DFT results

rev-vdW-DF2 gives TaIr$_{3}$ (space group R-3m) (remark: doubtful: it includes the strain energy of another functional's geometry) a heat of formation of -0.70 eV per atom. GW (G0W0@r2SCAN) predicts that Pb$_{5}$Se$_{4}$Te (space group P3m1) has a computed electronic band gap of 1.18 eV. GGA-PBEsol predicts that Ca$_{3}$Zn$_{2}$Ga (space group P-3m1) (ε$_{biax}$ = +0.5% in the (10-10) plane) has a volume per atom of 23.7 A^3/atom. r²SCAN gives In$_{3}$Ga$_{5}$P$_{5}$As$_{3}$ (space group Pmm2) a cell length a of 4.014 angstrom, a b lattice parameter of 4.020 angstrom, a c of 22.94 angstrom, a theoretical density of 4.811 g/cm^3 and an average distance from each atom to its closest neighbor of 2.445 angstrom. LDA gives Sb$_{3}$Te$_{4}$ (space group R-3m) a density of states within about 0.2 eV of the Fermi energy of 0.504 states/eV per atom. HSE gives Pt5Cu3 (space group Cmmm) a volume per atom of 14.0 A^3/atom. LDA+U predicts that CuS$_{2}$C$_{2}$O$_{6}$F$_{6}$ (space group P-1) (uniaxial strain ∥ [010]: -1.5%, transverse dimensions constant) has a net magnetic moment μ of 0.06 μB per atom. optPBE-vdW gives Ta$_{2}$SnTe$_{3}$S$_{3}$ (space group Cm) (remark: doubtful) a density of states within about 0.2 eV of the Fermi energy of 0.384 states/eV per atom.